Compound	Space group	Functional	Remark	Result
Ta1 Te6 Zr2	C2/m	r2SCAN+rVV10	-	lattice constant a 15.21 Å; lattice constant b 3.879 Å; lattice constant c 9.572 Å; density 7.022 g/cm³; mean distance to the nearest neighbour 2.852 Å; β of the conventional cell 109.0 °
Cu1 P1 Si1 Zr1	P4/nmm	r²SCAN	-	density of states within about 0.2 eV of the Fermi level 0.158 states/eV per atom
Ca1 Ga1 Ni2	P6₃/mmc	HSE	without LO-TO splitting	highest zone-center phonon frequency 263 cm-1
calcium arsenide (Ca₃As₂)	P6₃/mmc	r²SCAN	-	hole mass (harmonic mean over directions) 1.511 m_e; median energy of the optical transitions 4.231 eV